At the DFT (PBE) level, AlB2-type calcium diboride shows a net magnetization of 0.0 Bohr magnetons per atom.